Task: estimate the DFT-PBEsol result for the (10$\bar{1}$2) surface of InY$_3$ in P6$_3$/mmc.
Answer: vacuum work function 3.22 eV

Task: estimate the DFT-r2SCAN result for the (211) surface of AlFe$_8$ in I4/mmm.
Answer: vacuum work function 4.16 eV

Task: estimate the DFT-r2SCAN result for the (10$\bar{1}$0) surface of Cu$_2$LiSn in P6$_3$/mmc.
Answer: vacuum work function 3.28 eV

Q: What does DFT-PBEsol give for the (10$\bar{1}$0) surface of RuSb$_3$Zr$_5$ in P6$_3$/mcm?
A: The vacuum work function is 3.98 eV.

Q: What does DFT-r2SCAN give for the (001) surface of DyMnOs in Imma?
A: The vacuum work function is 3.51 eV.

Task: estimate the DFT-r2SCAN result for the (010) surface of Hf$_5$N$_5$Ti in C2/m.
Answer: vacuum work function 2.87 eV

Task: estimate the DFT-r2SCAN result for the (10-1) surface of Mn3Cu in C2/m.
Answer: vacuum work function 4.34 eV

Q: What does DFT-r2SCAN give for the (101) surface of Sr2Cu3Ge5 in Ibam?
A: The vacuum work function is 3.73 eV.

Task: estimate the DFT-r2SCAN result for the (011) surface of C$_2$ReY$_2$ in Pnma.
Answer: vacuum work function 2.29 eV

Task: estimate the DFT-r2SCAN result for the (001) surface of NiGeSb in Pbca (no spin).
Answer: vacuum work function 4.79 eV

Task: estimate the DFT-r2SCAN result for the (11$\bar{2}$1) surface of OTi$_6$ in P$\bar{3}$1m.
Answer: vacuum work function 4.01 eV

Q: What does r²SCAN+rVV10 give for the (023) surface of Zr3AuS in Cmcm?
A: The vacuum work function is 3.98 eV.

Task: estimate the r²SCAN+rVV10 result for the (110) surface of Hf$_2$OsRu in Fm$\bar{3}$m.
Answer: vacuum work function 4.54 eV

Q: What does DFT-r2SCAN give for the (116) surface of Ge$_7$Ti$_4$Zn in I$\bar{4}$m2?
A: The vacuum work function is 4.37 eV.

Q: What does DFT-r2SCAN give for the (011) surface of CGeZr$_3$ in Cmcm?
A: The vacuum work function is 3.62 eV.

Q: What does DFT-r2SCAN give for the (11$\bar{2}$0) surface of Ni$_2$Sn in P6$_3$/mmc (spin-unpolarized)?
A: The vacuum work function is 4.65 eV.

Q: What does r²SCAN+rVV10 give for the (011) surface of TaPt3 in Pmmn?
A: The vacuum work function is 5.35 eV.

Task: estimate the DFT-r2SCAN result for the (20$\bar{1}$) surface of CoHf$_2$Si$_2$ in C2/m.
Answer: vacuum work function 3.52 eV

Task: estimate the r²SCAN+rVV10 result for the (10$\bar{1}$2) surface of La$_5$Pb$_3$ in P6$_3$/mcm.
Answer: vacuum work function 3.23 eV

Task: estimate the DFT-r2SCAN result for the (10$\bar{1}$4) surface of GaLa$_2$Rh$_3$ in R$\bar{3}$m.
Answer: vacuum work function 3.03 eV

Task: estimate the DFT-r2SCAN result for the (210) surface of GaLaPd in Pnma.
Answer: vacuum work function 3.20 eV

Q: What does DFT-r2SCAN give for the (331) surface of MnOsTi$_2$ in Fm$\bar{3}$m?
A: The vacuum work function is 4.16 eV.

Q: What does DFT-PBEsol give for the (205) surface of O$_{13}$Ti$_{10}$ in C2/m?
A: The vacuum work function is 2.52 eV.

Q: What does DFT-r2SCAN give for the (121) surface of V5AlC2 in Immm?
A: The vacuum work function is 4.23 eV.